{"compound": "Si(100)-(2×1) slab with one NH2 at the same end of every dimer in a row and one H at the opposite end", "system": "C atom (bonded to 3 H and N; one of 8 alike) of intact adsorbed Zr(NMe2)4, coverage 0.85 per nm²", "method": "r²SCAN ΔSCF on r²SCAN+rVV10 geometries", "remark": "its lab check passed, but had no case like this", "binding energy Eb of the carbon 1s level with respect to the vacuum level of the surface without adsorbates (calibrated to one measured line) [eV]": 289.71}
{"compound": "hydroxylated hexagonal La2O3(0001) with a surface OH concentration of 10.0 × 10¹⁴ cm⁻²", "system": "C atom (in C7H11HfN; bonded to 3 H and N; one of 2 alike) of the adsorbed product of the step O-H* + O-Hf(C5H5)(NMe2)2* → (O)2Hf(C5H5)(NMe2)* + HNMe2 (earlier: HfCp(NMe2)3 binds at O-H and loses NMe2 as HNMe2), coverage 0.83 per nm²", "method": "r²SCAN ΔSCF on r²SCAN+rVV10 geometries", "remark": "its lab check passed, but had no case like this; one of several forms of this termination; the surface is metastable, as it has a lower form; the product may have lower forms; a little less sure, as it converged slowly", "binding energy Eb of the carbon 1s level with respect to the vacuum level of the surface without adsorbates (calibrated to one measured line) [eV]": 289.82}
{"compound": "OH-terminated amorphous HfO2 (6.7 OH nm⁻²)", "system": "C atom (bonded to 2 H, and to O and 2 Hf of the surface) of intact adsorbed CH2, coverage 0.84 per nm²", "method": "PBEsol ΔSCF on r²SCAN+rVV10 geometries", "remark": "its lab check passed, but had no case like this; one small patch, and a learned potential made the glass; at best metastable, as a reacted form is lower; a bond of the surface opens", "binding energy Eb of the carbon 1s level with respect to the vacuum level of the surface without adsorbates (calibrated to one measured line) [eV]": 289.01}
{"compound": "0.25 ML O(fcc)/Pt(111)-(2×2)", "system": "C atom (in C5H5; bonded to H and 2 C, and to Pt of the surface; one of 3 alike) of the adsorbed product of the step RuCp2 → Ru(C5H5)* + C5H5*, coverage 0.94 per nm²", "method": "PBEsol ΔSCF on r²SCAN+rVV10 geometries", "remark": "its lab check passed, but had no case like this; the program warned about the relaxation's electronic state; the product may have lower forms", "C 1s core-level binding energy relative to EF (calibrated against one experimental peak) [eV]": 283.88}
{"compound": "amorphous SiO2 bearing 4.1 fluorine atoms per square nanometer", "system": "C atom (bonded to 2 N, and to Si of the surface) of intact adsorbed 1,3-dimethylimidazol-2-ylidene, coverage 0.69 per nm²", "method": "PBEsol ΔSCF on r²SCAN+rVV10 geometries", "remark": "its lab check passed, but had no case like this; one small patch, and a learned potential made the glass; the surface is metastable, as it has a lower form", "binding energy Eb of the carbon 1s level with respect to the vacuum level of the surface without adsorbates (calibrated to one measured line) [eV]": 292.29}
{"compound": "bare Ir(111)", "system": "C atom (bonded to 2 C and Co, and to Ir of the surface) of intact adsorbed dicobalt hexacarbonyl tert-butylacetylene, coverage 0.63 per nm²", "method": "RPBE ΔSCF on r²SCAN+rVV10 geometries", "remark": "its lab check passed, but had no case like this; partly dissociated, with a bond stretched by over 18%; at best metastable, as a reacted form is lower", "C 1s core-level binding energy relative to EF (calibrated against one experimental peak) [eV]": 283.72}
{"compound": "hydroxylated (0001) surface of α-Al2O3 with a bridging OH density of 15.3 nm⁻²", "system": "C atom (in C5O5W; bonded to O and W; C-O 1.15 Å, C-W 2.04 Å; one of 4 alike) of the adsorbed product of the step W(CO)6 → W(CO)5* + CO, coverage 0.73 per nm²", "method": "PBEsol ΔSCF on r²SCAN+rVV10 geometries", "remark": "its lab check passed, but had no case like this; the product may have lower forms", "binding energy Eb of the carbon 1s level with respect to the vacuum level of the surface without adsorbates (calibrated to one measured line) [eV]": 291.21}
{"compound": "clean (110) surface of molybdenum", "system": "C atom (bonded to 3 H and C; C-C 1.52 Å) of intact adsorbed Ru(EtCp)2, coverage 0.89 per nm²", "method": "PBEsol ΔSCF on r²SCAN+rVV10 geometries", "remark": "its lab check passed, but had no case like this; partly dissociated, with a bond stretched by over 18%", "C 1s core-level binding energy relative to EF (calibrated against one experimental peak) [eV]": 284.86}
{"compound": "TiN(111) with a complete NH monolayer at the would-be N positions", "system": "C atom (in CH3O3S, which has no bond to the surface; bonded to 3 H and S) of reacted MeSO3H (split into CH3O3S (with no bond to the surface) and H (on N)), coverage 1.08 per nm²", "method": "RPBE ΔSCF on r²SCAN+rVV10 geometries", "remark": "its lab check passed, but had no case like this; an idealized termination; other products may be lower; the hole is probably overscreened in this small cell; a charge-transfer final state, so the main line may lie higher", "C 1s core-level binding energy relative to EF (calibrated against one experimental peak) [eV]": 285.98}
{"compound": "(0001) face of GaN with three quarters of its outermost gallium atoms bound to NH2 and the remainder to NH3", "system": "C atom (in CHO2, which has no bond to the surface; bonded to H and 2 O) of reacted HCOOH (split into CHO2 (with no bond to the surface) and H (on N)), coverage 0.95 per nm²", "method": "PBEsol ΔSCF on r²SCAN+rVV10 geometries", "remark": "its lab check passed, but had no case like this; the slab has an unscreened polarization field; the slab's own field lowers the top's lines by roughly 0.2 eV against the substrate's; other products may be lower; less sure, as electrons probably drifted into a level that the hole pulls down", "binding energy Eb of the carbon 1s level with respect to the vacuum level of the surface without adsorbates (calibrated to one measured line) [eV]": 291.54}
{"compound": "bare Pd(111)", "system": "C atom (in C5MoO5; bonded to O and Mo, and to Pd of the surface; one of 3 alike) of reacted Mo(CO)6 (split into C5MoO5 (on Pd) and CO (on Pd)), coverage 0.95 per nm²", "method": "PBEsol ΔSCF on r²SCAN+rVV10 geometries", "remark": "its lab check passed, but had no case like this; other products may be lower", "C 1s core-level binding energy relative to EF (calibrated against one experimental peak) [eV]": 285.43}
{"compound": "clean (0001) surface of ruthenium", "system": "C atom (bonded to N and 3 C; C-N 1.47 Å, C-C 1.53 Å) of intact adsorbed Mo(NtBu)2(NMe2)2, coverage 0.63 per nm²", "method": "PBEsol ΔSCF on r²SCAN+rVV10 geometries", "remark": "its lab check passed, but had no case like this; partly dissociated, with a bond stretched by over 18%", "C 1s core-level binding energy relative to EF (calibrated against one experimental peak) [eV]": 286.06}
{"compound": "bare W(110)", "system": "C atom (bonded to 2 H and C, and to 3 W of the surface) of intact adsorbed C2H4, coverage 0.88 per nm²", "method": "r²SCAN ΔSCF on r²SCAN+rVV10 geometries", "remark": "its lab check passed, but had no case like this", "C 1s core-level binding energy relative to EF (calibrated against one experimental peak) [eV]": 284.54}
{"compound": "hydroxylated cubic bixbyite In2O3(111) (3.4 bridging OH/nm²)", "system": "C atom (in C2F3O2; bonded to 3 F and C) of the adsorbed product of the step OH* + CF3COOH → O2CCF3* + H2O, coverage 0.56 per nm²", "method": "r²SCAN ΔSCF on r²SCAN+rVV10 geometries", "remark": "its lab check passed, but had no case like this; the product may have lower forms", "binding energy Eb of the carbon 1s level with respect to the vacuum level of the surface without adsorbates (calibrated to one measured line) [eV]": 296.97}
{"compound": "hydroxylated wurtzite ZnO(10-10) slab with surface densities of 3.0 terminal OH, 3.0 bridging OH and 3.0 H2O per nm²", "system": "C atom (in CHO2; bonded to H and 2 O) of reacted HCOOH (split into CHO2 (on Zn) and H (on O)), coverage 0.75 per nm²", "method": "r²SCAN ΔSCF on r²SCAN+rVV10 geometries", "remark": "other products may be lower; less sure, as electrons probably drifted into a level that the hole pulls down", "binding energy Eb of the carbon 1s level with respect to the vacuum level of the surface without adsorbates (calibrated to one measured line) [eV]": 293.14}
{"compound": "pristine rutile TiO2(110)", "system": "C atom (in C5HF6O2; bonded to H and 2 C) of reacted hexafluoroacetylacetone (enol) (split into C5HF6O2 (on Ti) and H (on O)), coverage 0.87 per nm²", "method": "HSE06 ΔSCF on r²SCAN+rVV10 geometries", "remark": "its lab check passed, but had no case like this; other products may be lower", "binding energy Eb of the carbon 1s level with respect to the vacuum level of the surface without adsorbates (calibrated to one measured line) [eV]": 290.52}
{"compound": "Ge(100)-(2×1), with one OH and one H on each dimer, and every OH on the same side of the row", "system": "C atom (in C9H21O3Ti; bonded to H, O and 2 C; one of 3 alike) of the adsorbed product of the step O-H* + Ti(OiPr)4 → O-Ti(OiPr)3* + iPrOH, coverage 0.78 per nm²", "method": "r²SCAN ΔSCF on r²SCAN+rVV10 geometries", "remark": "its lab check passed, but had no case like this; the product may have lower forms", "binding energy Eb of the carbon 1s level with respect to the vacuum level of the surface without adsorbates (calibrated to one measured line) [eV]": 291.27}
{"compound": "bare Ti(0001)", "system": "C atom (in CH3O; bonded to 3 H and O) of reacted MeOH (split into CH3O (on Ti) and H (on Ti)), coverage 0.84 per nm²", "method": "PBEsol ΔSCF on r²SCAN+rVV10 geometries", "remark": "its lab check passed, but had no case like this; other products may be lower", "C 1s core-level binding energy relative to EF (calibrated against one experimental peak) [eV]": 286.34}
{"compound": "pristine GaAs (110) facet", "system": "C atom (bonded to 2 H, C and Al, and to Ga of the surface) of intact adsorbed AlEt3, coverage 0.74 per nm²", "method": "PBEsol ΔSCF on r²SCAN+rVV10 geometries", "remark": "its lab check passed, but had no case like this; partly dissociated, with a bond stretched by over 18%", "binding energy Eb of the carbon 1s level with respect to the vacuum level of the surface without adsorbates (calibrated to one measured line) [eV]": 289.13}
{"compound": "clean (110) surface of tantalum", "system": "C atom (in C6H18HfN3; bonded to 3 H and N; C-N 1.47 Å; one of 5 alike) of the adsorbed product of the step Hf(NMe2)4 → Hf(NMe2)3* + NMe2*, coverage 0.81 per nm²", "method": "PBEsol ΔSCF on r²SCAN+rVV10 geometries", "remark": "its lab check passed, but had no case like this; the product may have lower forms", "C 1s core-level binding energy relative to EF (calibrated against one experimental peak) [eV]": 285.59}
{"compound": "Si0.5Ge0.5(100)-(2×1), with one Cl on each dimer atom", "system": "C atom (in C2H5; bonded to 3 H and C) of reacted AlEt3 (split into C4H10AlCl (with Cl from the slab, with no bond to the surface) and C2H5 (on Si)), coverage 0.82 per nm²", "method": "HSE06 ΔSCF on r²SCAN+rVV10 geometries", "remark": "its lab check passed, but had no case like this; one random arrangement of the alloy; other products may be lower", "binding energy Eb of the carbon 1s level with respect to the vacuum level of the surface without adsorbates (calibrated to one measured line) [eV]": 289.75}
{"compound": "clean (111) surface of copper", "system": "C atom (in CO; bonded to O, and to 3 Cu of the surface) of the adsorbed product of the step CoCp(CO)2 → Co(C5H5)(CO)* + CO*, coverage 1.14 per nm²", "method": "PBEsol ΔSCF on r²SCAN+rVV10 geometries", "remark": "its lab check passed, but had no case like this; not fully relaxed in its magnetic state; the product may have lower forms", "C 1s core-level binding energy relative to EF (calibrated against one experimental peak) [eV]": 285.79}
{"compound": "bare (0001)-oriented β-Si3N4 surface", "system": "C atom (bonded to H, N and 2 C; one of 2 alike) of intact adsorbed SiH3(NiPr2), coverage 0.67 per nm²", "method": "HSE06 ΔSCF on r²SCAN+rVV10 geometries", "remark": "its lab check passed, but had no case like this; the surface is metastable, as it has a lower form; at best metastable, as a reacted form is lower", "binding energy Eb of the carbon 1s level with respect to the vacuum level of the surface without adsorbates (calibrated to one measured line) [eV]": 292.27}
{"compound": "OH-terminated amorphous InGaZnO4 (6.9 OH nm⁻²)", "system": "C atom (in C4H12N2Sn; bonded to 3 H and N; one of 4 alike) of the adsorbed product of the step O-H* + O-Sn(NMe2)3* → (O)2Sn(NMe2)2* + HNMe2 (earlier: Sn(NMe2)4 binds at O-H and loses NMe2 as HNMe2), coverage 0.86 per nm²", "method": "HSE06 ΔSCF on r²SCAN+rVV10 geometries", "remark": "its lab check passed, but had no case like this; one small patch, and a learned potential made the glass; the surface is metastable, as it has a lower form; the product may have lower forms", "binding energy Eb of the carbon 1s level with respect to the vacuum level of the surface without adsorbates (calibrated to one measured line) [eV]": 289.99}